Simulation summary

| compound | space group | case | method | remark | result |
|---|---|---|---|---|---|
| a 4-atom Ag cluster on bare Si(100), with buckled dimers (p(2×2)) | - | unreacted with the surface | DFT (PBEsol) | the same calculation in r2SCAN+rVV10 missed its lab check; may include a change of the surface itself | energy of the heaped or upright form less the flat-lying form 1.08 eV |
| gas-phase reaction Se(vinyl)2 → SeH(vinyl) + C2H2 | - | - | ωB97M(2)//PBE0-D3(BJ) | not checked against measurements | reaction enthalpy at 298 K 143.5 kJ/mol |
| clean (100) surface of TiN | - | recoil ejection of Ti from the surface, primary knock-on atom Ti, 0.16 Å deeper than the outermost atom, 5 Ti–N bonds to the slab, directed along the normal toward vacuum, 0.71 nm² cell, 0 K | r2SCAN+rVV10 on r2SCAN geometries | not checked against measurements; the free atom's calculated spin isn't the real one's | frozen-atom removal energy (to take neutral Ti far away with every atom frozen) 9.62 eV |
| B11 AgZr | P4/nmm | r2SCAN-relaxed structure | HSE06 + Boltzmann transport with a constant mean free path | the same calculation in r2SCAN missed its lab check; a component's sign depends on the scattering that is assumed | ordinary weak-field Hall coefficient at 295 K (negative if electron-like) (field along a) 1.81 ×10⁻¹⁰ m³/C; ordinary weak-field Hall coefficient at 295 K (negative if electron-like) (field along c) -0.281 ×10⁻¹⁰ m³/C; ordinary weak-field Hall coefficient at 295 K (negative if electron-like) (averaged over directions) 1.12 ×10⁻¹⁰ m³/C |
| ring-C6 adsorbed on Al/Rh-terminated RhAl(110) | - | ring-C6: a ring of bare carbon atoms | rev-vdW-DF2 | this method missed its lab check | formation energy (against CH4(g) and H2(g)) 12.82 eV |
| freestanding (112)-oriented tetragonal Hf0.5Zr0.5O2 (P42/nmc) thin film with a thickness of 8 cation layers | - | indexed with a = 3.6 Å, b = 3.6 Å, c = 5.2 Å, Hf and Zr on alternating planes, each surface with 1 NH in place of O per 37 Å² | r2SCAN+rVV10 | not checked against measurements; it may have no barrier to the lower form; rough, as the bare film leaves this phase; only metastable | energy change from the bare film (per O replaced by NH, taking up NH3 and giving off H2O, negative if favorable) 1.413 eV |
| the aqueous cleavage of the B-O bond of B(OH)2-OB(OH)2 (a cluster model of B2O3) by HF | - | 3 further explicit waters, etchant at 1 mol/L, associative path | DLPNO-CCSD(T)/CBS//B3LYP-D4 plus ωB97M-V/SMD solvation | this method missed its lab check; the change with temperature is unreliable | log10 of the Eyring rate per bond in s⁻¹ (80 °C, 1 mol/L of etchant) 2.9 |
| SiCl4 + SiH4 → SiHCl3 + SiH3Cl (gas-phase ligand exchange) | - | - | ωB97X-D3(BJ) | - | reaction entropy at 298 K and 1 bar 29.0 J/(mol K); zero-point contribution to the reaction enthalpy 5.1 kJ/mol |